Computed values

A surface Ti atom (bonded to 5 N, and to Ga of the adsorbate; 0.1 Å below the adsorbate-free surface's top heavy atom) beside the adsorbed product of the step GaEt3 → GaEt2* + Et* on bare TiN(100) (coverage 0.86 per nm²) was studied in PBEsol ΔSCF on r2SCAN+rVV10 geometries (remark: its lab check passed, but had no case like this; the product may have lower forms), where its ΔEB(Ti 2p3/2) relative to the substrate line equals -0.18 eV. A surface Ti atom (bonded to 5 O, and to N of the adsorbate; 1.2 Å below the adsorbate-free surface's top heavy atom; one of 2 alike) beside the adsorbed product of the step N2H4 → NHNH2* + H* (N2H4 dissociates at a bond to H) on clean (110) face of TiO2 in the rutile structure (coverage 0.87 per nm²) was studied in HSE06 ΔSCF on r2SCAN+rVV10 geometries (remark: the product may have lower forms; less sure for a transition metal in a compound), where its ΔEB(Ti 2p3/2) relative to the substrate line equals -0.21 eV.